{"compound": "a free-standing (010) film of 4 cation layers cut from antipolar orthorhombic (Pbca) ZrO2", "system": "indexed on a 10.1 × 5.3 × 5.1 Å cell, bare", "method": "r2SCAN+rVV10", "remark": "not checked against measurements; it may have no barrier to the lower form; only metastable", "surface energy (mean of both faces) [J/m2]": 1.93, "energy with respect to the bulk monoclinic (P21/c) phase [meV per cation]": 793.8, "E − E_min (E_min: lowest energy found for this film) [meV per cation]": 81, "abs. face-to-face vacuum-level offset [eV]": 0.00}
{"compound": "clean Ta(110)", "system": "ordered monolayer of the sulfonic acid C12H26O3S (R-SO3H → RSO3* + ½ H2, R = dodecyl), 5.21 molecules per square nanometre, with 2 in the computational cell", "method": "optB88-vdW on rev-vdW-DF2 geometries", "remark": "not checked against measurements", "average reaction energy per adsorbate (uncoated surface and gas as reference, negative = favourable) [eV]": -3.87}
{"compound": "MoBr₄* → MoBr₃* + Br* on Si-terminated Mo₃Si(110) with 8.9 Si/nm² preadsorbed", "system": "slab area 1.35 × 10⁻¹⁴ cm² per cell", "method": "rev-vdW-DF2", "remark": "the saddle has no imaginary mode on a rigid slab", "d(Mo–Br) at the transition state for the bond being cleaved [Å]": 3.06, "transition-state net Bader charge of the adsorbate [e]": -1.27, "ΔE_ZPE‡ for the forward reaction [eV]": 0.00}
{"compound": "low quartz (SiO₂)", "system": "sodium at an interstitial site next to germanium replacing silicon (Naᵢ–Ge_Si), net spin moment: 0 μB for charge +1, 1 μB for charge 0, metastable defect configuration for charge +1", "method": "HISS", "remark": "one charge is never the lowest (negative U)", "generalized coordinate change ΔQ, charge states +1/0 [amu^½ Å]": 8.16, "ΔR_max between charge states +1 and 0 [Å]": 0.83}
{"compound": "amorphous In-Ga-Zn-O (In:Ga:Zn = 1:4:1)", "system": "In atom (bonded to 5 O; 3.68 Å from the defect) at an O vacancy (charge +2; the missing O was bonded to 2 Ga and 1 Zn; nearest metals Ga at 1.9 Å, Zn at 2.1 Å, Ga at 2.6 Å, Ga at 3.4 Å and Ga at 3.4 Å)", "method": "LAK on r2SCAN geometries", "remark": "such values missed their lab check, which had only other elements; a learned potential made the glass; includes a lasting rearrangement of the glass", "¹¹⁵In quadrupolar coupling constant C_Q [MHz]": -73}
{"compound": "gallium nitride GaN", "system": "niobium replacing gallium (Nb_Ga), q = +1, 1 unpaired spin", "method": "r²SCAN", "d(Nb–N) to the closest N atom [Å]": 1.98, "bond-stretching force constant k between Nb and its nearest N neighbor [eV/Å²]": 13.4, "distance from Nb to each of its 2nd to 3rd closest N neighbors [Å]": 2.01, "k_stretch(Nb–N) for the 2nd–3rd closest N atoms to Nb [eV/Å²]": 11.3, "interatomic distance r(Nb–N) to the 4th closest N atom [Å]": 2.05, "Nb–N stretching force constant for the 4th nearest N atom [eV/Å²]": 10.5}
{"compound": "bare Cu₂O(111) surface", "system": "O atom (bonded to H and C, and to Cu of the surface; donating an H bond to O) of intact adsorbed MeOH, adsorbed at an areal density of 0.81/nm²", "method": "r2SCAN ΔSCF on r2SCAN+rVV10 geometries", "remark": "its lab check passed, but had no case like this; another termination may be more stable; the surface is metastable, as it has a lower form; includes a rearrangement of the slab", "EB(O 1s) (adsorbate-free surface E_vac = 0, calibrated to one experimental line) [eV]": 538.94, "EB(O 1s) − EB(substrate O 1s) [eV]": 3.21, "O 1s initial-state shift vs. the substrate line [eV]": 1.21, "ΔBE_final(O 1s) vs. substrate peak [eV]": 2.00}
{"compound": "cubic ScAl intermetallic", "space_group": "Pm3̄m, no. 221", "system": "vacancy-mediated migration of copper, Al-site substitutional–vacancy pair, vacancy also on the Al site", "method": "RPBE on r2SCAN geometries", "remark": "the same calculation in r2SCAN missed its lab check; the whole cell distorts, so it may depend on the cell's size", "diffusion activation energy at constant vacancy concentration [eV]": 2.43}
{"compound": "Si(001)/SiO₂ interface, model 3", "system": "Si dangling bond (backed by three Si, a centre of the Pb family) with Al in place of the Si near the interface, at a depth of 0.9 Å in the Si from interface 1", "method": "HSE", "remark": "one site in one model; shallow levels aren't counted", "stable charge state throughout the Si band gap [e]": 0.00}
{"compound": "amorphous oxide of Ga and Zn in the atomic ratio 1:2", "system": "Zn atom (bonded to 4 O; 3.03 Å from the defect) at interstitial H (charge -1; as a hydroxyl; nearest metals Ga at 2.3 Å, Zn at 2.4 Å, Zn at 2.6 Å, Zn at 2.7 Å and Zn at 3.0 Å)", "method": "HSE06 on r2SCAN geometries", "remark": "such values missed their lab check; a learned potential made the glass; metals trap two of the electrons, and in HSE06 such forms are almost never as stable as charge +1; includes a lasting rearrangement of the glass", "⁶⁷Zn quadrupolar coupling constant C_Q [MHz]": -16.7}
{"compound": "W", "space_group": "Im-3m", "system": "step along [0-11] (that of faces tilted towards (100)) on the (211) surface, unreconstructed, one layer high, from the vicinal (833) surface with terraces 10.0 Å wide, for the W atom with 7 neighbours within 3.28 Å", "method": "GGA-PBEsol", "atomic shift from the bulk-truncated position perpendicular to the vicinal plane (positive toward the vacuum) [Å]": -0.21, "mean bond-length relaxation (d − d_bulk)/d_bulk [%]": -3.5, "εd − EF (occupied states only) [eV]": -2.15}
{"compound": "InGaZnO₄ (amorphous, quench rate = 270 K/ps)", "system": "O atom (bonded to 1 In, 1 Ga and 1 Zn; to 2 In and 1 Ga without the defect; 2.22 Å from the defect) at an O vacancy with one H 4.6 Å away (charge +1; as H on metal; the missing O was bonded to 1 In and 3 Zn; the metals nearest to the vacant site are Zn at 1.9 Å, Zn at 2.3 Å, In at 2.6 Å, Zn at 2.9 Å and Ga at 3.2 Å)", "method": "r²SCAN", "remark": "not checked against measurements; a learned potential made the glass; includes a lasting rearrangement of the glass; without the cell's charged background, about 0.2 eV higher per unit of positive charge; with the core hole its sign may differ", "initial-state contribution to the O 1s binding energy shift from the average over O atoms in the defect-free film [eV]": -0.47, "O 1s binding energy shift without final-state effects, relative to the same atom in the absence of the defect [eV]": -0.69}
{"compound": "orthorhombic nickel silicide NiSi", "space_group": "Pnma, no. 62", "system": "complex of substitutional Pt_Ni with off-centre O_Ni, MnP-type structure, 96-site supercell, pair separation 3.42 Å, ideal site separation 3.34 Å, 1 shared host neighbour(s), O coordinated by 3 Si", "method": "RPBE on rescaled r2SCAN geometries", "remark": "not checked against measurements; may include binding to the vacancy beside O; the interaction reaches far, so further shells and periodic images may matter", "Eb (positive if bound) [eV]": 0.126}
{"compound": "near-interfacial V_O defect with one S atom added, a-Al₂O₃ on a-InGaZnO₄", "system": "a-Al₂O₃ side of interface 2, d = 0.4 Å", "method": "HISS", "remark": "one site in one model; includes a wider rearrangement of the stack; a lower state of another sort isn't counted; an unsure charge correction; a lower structure may be missing; not checked against measurements", "detachment energy of sulfur as a free atom when the Fermi level lies at the conduction band edge of amorphous InGaZnO₄ [eV]": 3.54}
{"compound": "the first transition state in the aqueous cleavage of the Si-Br bond of Si(SiH3)3-Br (a cluster model of silicon after a halogen's etch) by water", "system": "1 further explicit water, in pure water, associative path; at this point: Si-O forms", "method": "ωB97M-V/SMD//B3LYP-D4", "Si–Br(leaving group) Wiberg bond index": 0.67, "central Si atomic charge (IAO) [e]": 0.19, "IAO charge on the leaving Br [e]": -0.45, "Wiberg bond index (WBI) for the incipient Si–O bond": 0.15}
{"compound": "gas-phase abstraction MoO2(acac)2 + OH → MoO2(CH3C(O)CHC(CH2)O)(acac) + H2O", "system": "acac: acetylacetonate", "method": "ωB97M-V//ωB97X-D3(BJ)", "remark": "this method missed its lab check on activation energies", "activation enthalpy at 298 K relative to the separated reactants on the doublet surface [kJ/mol]": -10.8}
{"compound": "indium phosphide InP", "system": "hafnium at an interstitial site (Hfᵢ), in the lowest-energy configuration along its migration path", "method": "r²SCAN", "remark": "this method missed its lab check", "elastic dipole P at charge +4, Fermi level at the valence band maximum, with Pij = P δij (positive for expansion of the host) [eV]": 16.2}
{"compound": "gaseous ReI4", "system": "name: rhenium tetraiodide", "method": "binary-encounter-Bethe (BEB) theory on G0W0 levels//ωB97X-D3(BJ)", "remark": "not checked against measurements", "total electron-impact ionization cross section at the peak [Å²]": 28.5, "electron kinetic energy at the ionisation cross-section peak (E_peak) [eV]": 54}
{"compound": "Si(001)-(2×1):H surface (termination intact outside the sites involved)", "system": "band of the rock of GeH3 bonded to Ge (2 modes per cell) at the reacting site after the step Ge2H6(g) → Ge2H5* + H* (at the two atoms of one dimer (bare Ge and bare Ge)), computational cell 2.4 nm² in area", "method": "GGA-PBEsol", "remark": "the product may have lower forms", "intensity-weighted ⟨ν̃_harm⟩ [cm⁻¹]": 436}
{"compound": "Si vacancy (V_Si) near the interface of an a-SiO₂ film on a-InGaZnO₄", "system": "a-SiO₂ side of interface 1, d = 1.8 Å", "method": "HISS", "remark": "one site in one model; a metastable level in HSE06; includes a wider rearrangement of the stack; the same calculation in HSE06 missed its lab check", "trap energy ET − EV for the 0/-1 transition, with respect to the a-InGaZnO₄ valence band [eV]": 2.69}
{"compound": "HCOOH* → HCOO* + H* on Ru(101̄5) at a p-cymene precoverage of 0.6 nm⁻²", "system": "1.69 nm² cell, cymene: p-cymene", "method": "r2SCAN+rVV10//rev-vdW-DF2", "remark": "the same calculation in rev-vdW-DF2 missed its lab check on clean surfaces' barriers; the search may have missed a lower arrangement of the layer; any barrier to entering the layer is left out", "ETS relative to the gas-phase reactant [eV]": -1.07}
{"compound": "polar orthorhombic (Pca21) HfO2 with Be on 3.12% of the cation sites and compensating vacancies on 1.56% of the O sites", "system": "(111) film at +2% biaxial strain, one quasi-random Hf31BeO63 cell, lowest unconstrained path found for polarization reversal in 32 formula units", "method": "r2SCAN+rVV10", "volume per cation at the transition state [Å3]": 33.74, "calculated band gap (at the transition state) [eV]": 4.77}
{"compound": "the aqueous cleavage of the Si-N bond of SiF3-N(SiH3)2 (a cluster model of silicon nitride) by OH⁻", "system": "1 further explicit water, etchant at 1 mol/L, associative path", "method": "LC-ωPBE-D3(BJ)/SMD//B3LYP-D4", "remark": "this method missed its lab check; no saddle was found, so a constrained structure stands in for it; with so few waters the separated reactants lie too high, so the etchant seems too reactive", "relative Gibbs energy of TS1 (Si-O bond forming and H transfer, 25 °C, separated reactants taken as zero) [kJ/mol]": 31.8}
{"compound": "Ge–O bond cleavage in Ge(OH)F₂-OSiH₃ (a cluster model of SiGe oxide) by aqueous HF₂⁻", "system": "with 3 extra explicit water molecules and 1 M etchant, via an associative route", "method": "PBE0-D3(BJ)/SMD//B3LYP-D4", "remark": "this method missed its lab check; in ωB97M-V/SMD it lies below a neighboring minimum, so is no barrier from that side", "relative Gibbs energy of TS1 (Ge-F bond forming and H transfer, 25 °C, separated reactants taken as zero) [kJ/mol]": 18.8, "Gibbs free energy change at 25 °C from the isolated reactants to the third transition state (transfer of hydrogen) [kJ/mol]": -35.6}
{"compound": "gas-phase dissociation TiCl3(dmae) → TiCl2(dmae) + Cl", "system": "dmae: 2-dimethylaminoethoxo", "method": "ωB97M-V//ωB97X-D3(BJ)", "remark": "not checked against measurements", "D_0 [eV]": 3.29}
{"compound": "amorphous In-Ga-Zn-O (In:Ga:Zn = 1:1:4)", "system": "O atom (bonded to 1 Ga and 2 Zn; 2.86 Å from the defect) at an O vacancy holding two H (charge 0; as two H on metals; the missing O was bonded to 1 In, 1 Ga and 2 Zn; nearest metals Ga at 1.8 Å, Zn at 2.1 Å, In at 2.4 Å, Zn at 2.6 Å and Ga at 3.3 Å)", "method": "HSE06 on r2SCAN geometries", "remark": "such values missed their lab check; a learned potential made the glass", "¹⁷O QCC (C_Q) [MHz]": 5.87}
{"compound": "gallium phosphide GaP", "system": "magnesium replacing gallium next to magnesium replacing gallium (Mg_Ga–Mg_Ga), charge -1, spin 1/2, about C2v symmetry, nucleus: Ga with 4 P at 2.33 to 2.37 Å, 4.47 Å from the atom with the most spin, mean of 4 alike", "method": "HSE", "remark": "probably depends on the cell's size", "net spin within the atom's Voronoi cell [electrons]": -0.002, "s contribution to the site's PAW-sphere spin magnetisation [electrons]": -0.001, "p contribution to the site's PAW-sphere spin magnetisation [electrons]": -0.002, "d-orbital spin population in the atom's PAW sphere [electrons]": 0.003}
{"compound": "a-In-Zn-O (In:Zn = 1:5) containing an H_i defect", "method": "HSE", "remark": "a learned potential made the glass; not checked against measurements; some of its traps are shallow in r2SCAN, and may ionise in a larger cell", "standard deviation over sites of the energy difference ΔE (hydroxyl adjacent to two trapped electrons minus hydride) at charge -1 [eV]": 0.45}
{"compound": "a Ge vacancy near the interface of GeO2 on Ge(001)", "system": "2.1 Å into the Ge from interface 1, at a site bonded to 4 Ge, Fermi level at the VBM of Ge, against Ge", "method": "HSE", "remark": "one site in one model; the defect moves or rebonds away from this site; includes a wider rearrangement of the stack; not converged with the cell's size; not checked against measurements", "formation energy, charge state 0 [eV]": 1.52, "formation energy, charge state -1 [eV]": 1.78, "formation energy, charge state -2 [eV]": 2.23}
{"compound": "reaction Al(N(CH3)2)3* → Al(N(CH3)2)2* + N(CH3)2* on Al/Ni-terminated NiAl(110) precovered with 1.2 iPr-dad per nm²", "system": "1.64 nm² cell, iPr-dad: 1,4-diisopropyl-1,4-diazabutadiene", "method": "harmonic transition-state theory on r2SCAN+rVV10//rev-vdW-DF2", "remark": "the same calculation in rev-vdW-DF2 missed its lab check on clean surfaces' barriers; any barrier to entering the layer is left out; may be too fast, as any rise to the separated fragments isn't counted", "log₁₀ of the reaction probability per gas-surface collision at 300 °C, without blocking by the layer": 0.0}
{"compound": "bare alpha-Al₂O₃ (0001)", "system": "surface Al atom (bonded to 3 O, and to Br of the adsorbate; 0.4 Å above the adsorbate-free surface's top heavy atom; one of 3 alike) beside intact adsorbed TiBr4, adsorbed at an areal density of 0.73/nm²", "method": "PBEsol ΔSCF on r2SCAN+rVV10 geometries", "remark": "its lab check passed, but had no case like this; partly dissociated, with a bond stretched by over 18%; its calibration, in a metal, may not carry over", "EB(Al 2p3/2) (adsorbate-free surface E_vac = 0, calibrated to one experimental line) [eV]": 78.78}
{"compound": "amorphous In-Ga-Zn-O (In:Ga:Zn = 3:1:1)", "system": "In atom (bonded to 6 O; 3.42 Å from the defect) at an O vacancy (charge +2; the missing O was bonded to 1 In, 1 Ga and 1 Zn; nearest metals In at 2.1 Å, Ga at 2.1 Å, Zn at 2.4 Å, In at 3.2 Å and Ga at 3.3 Å)", "method": "r²SCAN", "remark": "such values missed their lab check, which had only other elements; a learned potential made the glass; the sign means little, as η is near 1", "¹¹⁵In quadrupolar coupling constant C_Q [MHz]": 140, "η (EFG)": 0.99}